First-principles data

compound & space group & system & theory & remark & result & measured \\
\hline
(1 1 0) SnMn$_{2}$Sr$_{2}$O$_{8}$ surface & #12 & 5.2 Å thick film & r2SCAN+rVV10 & - & net magnetization 0.46 μB/atom & - \\
MoCrCN & #156 & - & DFT-PBEsol & - & elastic tensor component C$_{33}$ 834.0 GPa; elastic tensor component C$_{44}$ 269.5 GPa; Poisson's ratio ν$_{H}$ in the Hill approximation 0.214; longitudinal sound speed in the polycrystalline material 9.437 km s⁻¹; polycrystalline transverse sound velocity 5.692 km s⁻¹; θ$_{D}$ from the mean sound velocity 900.2 K & - \\
Au$_{6}$PdMg & #69 & - & DFT-PBEsol & - & electronic DOS in a window of about ±0.4 eV centered on the Fermi energy 0.334 states/eV per atom & - \\
(10$\bar{1}$0) Pt$_{2}$V$_{3}$Nb$_{3}$ surface & #155 & 6.1 Å thick film & vdW-DF & - & vacuum work function 3.60 eV & - \\
(10$\bar{1}$0) Al$_{3}$CuY$_{3}$Ge$_{2}$ surface & #189 & 18.1 Å thick film & DFT-r2SCAN & doubtful: it includes the strain energy of another functional's geometry & surface energy 1.15 J m-2 & - \\
Ti$_{2}$HfC$_{2}$N & #107 & neutral H interstitial defect (H$_{\mathrm{i}}$), pure-element reservoirs, 30-atom supercell & DFT-r2SCAN & - & E$_{f}$ 1.16 eV & - \\
TlInSe & C2/m & (100) surface, 21.6 Å film & PET-OMat-S (machine-learned potential) & - & surface energy 0.13 J m-2 & - \\
CuSc$_{4}$C$_{2}$Sb & #187 & In replacing Sb (In$_{\mathrm{Sb}}$), substituted fraction x = 1/4 & PET-OMAD-S (machine-learned potential) & - & substitutional energy 0.44 eV & - \\
NbMoO4 & I-4m2 & neutral Mo vacancy, 30-atom cell, from the pure elements & DFT-HSE06 & doubtful: it includes the strain energy of another functional's geometry & E$_{f}$ 0.11 eV & - \\
IrYCa & - & (110) film, roughly 7 Å in thickness, outermost Ca sites occupied by Mg & DFT-r2SCAN & - & electronic DOS in a window of about ±0.2 eV centered on the Fermi energy 0.434 states/eV per atom & - \\
(11$\bar{2}$0) CdS surface & #160 & 10.3 Å thick film & r2SCAN+D3(BJ)-ATM & - & E$_{vac}$ − E$_{VBM}$ 6.27 eV & CdS (P63mc): ionisation energy = 7.21 eV \\
khatyrkite (CuAl$_{2}$) & - & Sb replacing Al (Sb$_{\mathrm{Al}}$), 3.12% Sb substitution & TM & - & electronic DOS in a window of about ±0.4 eV centered on the Fermi energy 0.314 states/eV per atom & - \\